We ran r2SCAN on Cu7Ag (Cmmm) and found that its elastic constant (C44) is 83.5 GPa, its elastic constant (C55) is 34.5 GPa and its elastic constant (C66) is 82.7 GPa.
We ran r2SCAN on trigonal AlLiCs2H6 (P-3m1, no. 164) and found that its elastic constant (C11) is 39.5 GPa, its elastic constant (C12) is 14.5 GPa, its elastic constant (C13) is 0.6 GPa, its elastic constant (C33) is 66.8 GPa, its elastic constant (C44) is 9.2 GPa and its elastic constant (C14) is 1.7 GPa.